Calculated properties

Task: estimate the HSE06 result for Li1 Rb3 S6 U2 (C2/m).
Answer: calculated band gap 2.38 eV

Q: What does r2SCAN give for Hf2Co2Al (Immm)?
A: The calculated band gap is 0.00 eV.

Q: What does r2SCAN give for As2 Mg1 Pd5 (C2/m)?
A: The calculated band gap is 0.00 eV.

Q: What does HSE06 give for Am2 Mo1 N4 (Fddd)?
A: The calculated band gap is 1.20 eV.

Q: What does r2SCAN give for Mo2 Pt3 Rh3 (Pm)?
A: The calculated band gap is 0.00 eV.

Q: What does HSE06 give for C13H14Cl2N2Pb (P21/m)?
A: The calculated band gap is 4.05 eV.

Task: estimate the r2SCAN result for HgPdRh2O6 (Cmmm).
Answer: calculated band gap 0.00 eV

Task: estimate the HSE06 result for Ca1 Cl8 Cs3 Tl3 (R3̄m).
Answer: calculated band gap 4.71 eV